First-principles data

## C<sub>3</sub>H<sub>6</sub>N<sub>8</sub>O in P2<sub>1</sub>/c, P = 2 GPa
PET-OMat-S+D3(BJ) (machine-learned potential) results
remark: without LO-TO splitting
highest-frequency Γ mode without LO–TO splitting: 3327 1/cm

## Pt<sub>2</sub>In in P6<sub>3</sub>/mmc
DFT-LDA results
electronic DOS in a window of about ±0.2 eV centered on the Fermi energy: 0.313 states/eV per atom

## C<sub>31</sub>H<sub>16</sub>Br<sub>2</sub>N<sub>9</sub> in P-1
r2SCAN+D3(BJ) results
first-shell H bond distance (max.): 1.090 Å

## V2PdSi2 in P4/mbm
GGA-PBEsol results
ΔE<sub>f</sub>: -0.51 eV/atom

## WRhCoCu in F-43m, lattice parameters set to NbRhCoCu values
GGA-PBEsol results
theoretical band-gap energy: 0.00 eV

## Ni<sub>4</sub>Ru<sub>3</sub>Al in Pmmm, ε<sub>biax</sub> = +1.5% in the (001) plane
r²SCAN results
unit cell dimension a: 3.692 Å
unit-cell edge length b: 3.693 Å
c lattice constant: 7.127 Å
crystallographic density D<sub>x</sub>: 9.653 g/cm^3
⟨d<sub>NN</sub>⟩: 2.562 Å
shortest Al–X distance (X in the first shell): 2.565 Å

## Lu<sub>4</sub>AuCu<sub>2</sub>Ga in R-3m
SOGGA results
ΔE<sub>f</sub>: -0.48 eV/atom

## Co<sub>4</sub>Au<sub>5</sub> in I4/mmm, magnetic moments reversed on every other (001) plane
DFT-LDA results
electronic DOS in a window of about ±0.4 eV centered on the Fermi energy: 1.397 states/eV per atom
largest local magnetic moment (spin contribution): 1.527 μ_B

## Sr<sub>3</sub>MgO in Pm-3m
vdW-DF2 results
compression modulus: 32 GPa

## zinc-blende mercury selenide in F-43m, strained +3% in shear between [001] and [110]
r²SCAN results
E(ε) − E(0): 1.707 meV/atom
shear stress τ: 0.628 GPa

## Hf<sub>2</sub>NbAl in Cmcm, uniaxial strain ∥ [001]: -3%
PBEsol+DMFT results
max. long-lived d moment (PM state): 0.170 μ_B
largest equal-time local magnetic moment of any d shell: 1.733 μ_B
quasiparticle mass enhancement: 1.065

## ordered Sn<sub>0.5</sub>Si<sub>2.5</sub>N<sub>4</sub> in I-4
PET-OMAD-S (machine-learned potential) results
modulus of rigidity (Hill average): 108.6 GPa
VRH Young's modulus: 281.6 GPa
c<sub>11</sub>: 323.4 GPa
c<sub>12</sub>: 189.9 GPa
c<sub>13</sub>: 187.6 GPa
c<sub>33</sub>: 303.4 GPa